Calculated properties

## AlNb₆Ta (Pm-3, no. 200)
DFT-r2SCAN results
heat of formation: -0.13 eV/atom

## Th₂BiLaO₄ (P4/mmm, no. 123)
DFT-HSE06 results
heat of formation: -3.25 eV/atom